DFT results

1. Pt₂Ru₂Ti₃Mg (P4/nmm, no. 129): DFT-PBE volumetric mass density 10.36 g cm⁻³, cohesive energy (E_coh) 5.97 eV atom⁻¹, DOS at the Fermi level 0.57 per eV per atom
2. magnesium hexafluorozirconate (Imma, no. 74): DFT-r2SCAN volumetric mass density 2.43 g cm⁻³, ΔE vs. competing phases 92 meV/atom, cohesive energy (E_coh) 5.46 eV atom⁻¹
3. vanadium monosulfide (P6₃/mmc, no. 194): DFT-PBE volumetric mass density 5.20 g cm⁻³, ΔE vs. competing phases 75 meV/atom, cohesive energy (E_coh) 5.12 eV atom⁻¹, DOS at the Fermi level 0.76 per eV per atom [observed: VS (phase not stated): density 4.89 g/cm³ (specific gravity)]
4. V₂TiB₆ (P6/mmm, no. 191): DFT-PBE volumetric mass density 4.91 g cm⁻³, ΔE vs. competing phases 0 meV/atom, cohesive energy (E_coh) 6.80 eV atom⁻¹, DOS at the Fermi level 0.33 per eV per atom
5. Sn₃Tl₂Se₄ (Cm, no. 8): DFT-r2SCAN volumetric mass density 6.81 g cm⁻³, ΔE vs. competing phases 32 meV/atom, cohesive energy (E_coh) 3.10 eV atom⁻¹, DOS at the Fermi level 0.00 per eV per atom
6. KLuS₂O₈ (C2, no. 5): DFT-r2SCAN volumetric mass density 4.07 g cm⁻³, ΔE vs. competing phases 8 meV/atom, cohesive energy (E_coh) 5.02 eV atom⁻¹
7. Y₃TlSe₅ (P2₁/m, no. 11): r2SCAN+rVV10 volumetric mass density 5.24 g cm⁻³, ΔE vs. competing phases 38 meV/atom, cohesive energy (E_coh) 5.11 eV atom⁻¹
8. copper metaphosphate (C2/c, no. 15): DFT-r2SCAN volumetric mass density 3.26 g cm⁻³, cohesive energy (E_coh) 5.03 eV atom⁻¹
9. AlPtCu₂ (F4̄3m, no. 216): DFT-PBE volumetric mass density 10.75 g cm⁻³, ΔE vs. competing phases 66 meV/atom, cohesive energy (E_coh) 4.46 eV atom⁻¹, DOS at the Fermi level 0.33 per eV per atom
10. rubidium dichloroiodide (R3̄m, no. 166): r2SCAN+rVV10 volumetric mass density 3.67 g cm⁻³, ΔE vs. competing phases 13 meV/atom, cohesive energy (E_coh) 2.54 eV atom⁻¹
11. ZnLu₂S₄ (Fd3̄m, no. 227): DFT-r2SCAN volumetric mass density 5.76 g cm⁻³, ΔE vs. competing phases 24 meV/atom, cohesive energy (E_coh) 5.05 eV atom⁻¹
12. OsCr₂O₆ (P4₂/mnm, no. 136): r2SCAN+U volumetric mass density 7.12 g cm⁻³, DOS at the Fermi level 0.361 per eV per atom
13. Pd₃CuK₂O₆ (R3̄m, no. 166): DFT-r2SCAN volumetric mass density 4.82 g cm⁻³, ΔE vs. competing phases 16 meV/atom, cohesive energy (E_coh) 3.85 eV atom⁻¹, DOS at the Fermi level 0.15 per eV per atom
14. NaCuF6 (R-3): DFT-r2SCAN volumetric mass density 3.33 g cm⁻³, ΔE vs. competing phases 70 meV/atom, cohesive energy (E_coh) 2.83 eV atom⁻¹
15. Li2SiTeO6 (P-31c): r2SCAN+rVV10 volumetric mass density 4.38 g cm⁻³, cohesive energy (E_coh) 4.83 eV atom⁻¹
16. Cs₃BAs₂ (C2/c, no. 15): DFT-PBE volumetric mass density 3.80 g cm⁻³, cohesive energy (E_coh) 2.76 eV atom⁻¹ [observed: Cs3BAs2 (phase not stated): density 3.929 g/cm³ (monoclinic, calculated from X-ray cell)]